First-principles data

- tetragonal YZrGe in P4/nmm: DFT (r2SCAN) N(E) within ~0.2 eV of E_F 0.702 states/eV per atom
- tetragonal ordered W₀.₅Mo₀.₅Rh in P4/mmm: RPA@r2SCAN heat of formation -0.16 eV per atom
- D022 TaPd3 in I4/mmm, +2.4% uniaxial strain along [100]: DFT (r2SCAN) (remark: without LO-TO splitting) ω_max(Γ) 210 1/cm
- tetragonal BaCaIn₂Al₂Te₈ in P422: DFT (r2SCAN) lattice parameter a 8.451 Å, unit-cell edge length c 7.047 Å, ρ 4.889 g/cm^3, avg. NN distance r_NN 2.796 Å, smallest first-neighbour distance of indium 2.817 Å, longest In bond length in the first coordination shell 2.817 Å
- smithsonite (ZnCO3) in R-3c, -3% biaxial strain in the (11-20) plane, other dimensions held: HSE06+BSE binding energy of the lowest Q = 0 exciton 1.570 eV, energy of the first bright exciton 5.998 eV, n(589 nm) with excitonic effects 1.850; vs experiment: unstrained ZnCO3 (R-3c): refractive index = 1.7
- tetragonal MnInSn in I4mm: DFT (r2SCAN) magnetization M 1.28 μB/atom
- orthorhombic Pb₂SnSSe₂ in Imm2: HSE12 average volume per atom 27.9 Å^3/atom
- orthorhombic VMo in Cmmm: LAK heat of formation -0.09 eV per atom
- orthorhombic WRhPt in Imm2: hybrid DFT (HSE06) (remark: without LO-TO splitting) ω_max(Γ) 220 1/cm
- rhombohedral Mn₃Mg₂STe₄ in R3m: hybrid DFT (HSE06) (remark: not the ground state) magnetization M 1.50 μB/atom
- monoclinic YAgTe₂ in P2/m: DFT (r2SCAN) hole eff. mass (directional harmonic avg.) 0.277 m0
- cubic Zr₃Pt in Pm-3n: hybrid DFT (HSE06) G_Hill 25.90 GPa, E_VRH 73.20 GPa, single-crystal elastic constant C11 228.4 GPa, single-crystal elastic constant C12 96.43 GPa, single-crystal elastic constant C44 12.19 GPa, ν_H 0.413
- monoclinic CuAgIn in Cc: DFT (r2SCAN) ρ 9.211 g/cm^3, avg. NN distance r_NN 2.659 Å, lattice parameter a 8.757 Å, unit-cell parameter b 5.628 Å, unit-cell edge length c 5.135 Å, cell angle beta (conventional cell) 125.4 °
- cubic Rb₂ZnF₆ in Fm-3m: PET-MAD-S 1.6 (machine-learned potential) lowest optical phonon frequency at Γ (imaginary shown as negative) 86.65 1/cm
- ZrTiPtS6 in P3m1: HSE06+D3(BJ) bulk modulus B_0 53 GPa
- tetragonal LaPdBi₂ in P4/nmm: DFT-PBEsol N(E) within ~0.2 eV of E_F 0.638 states/eV per atom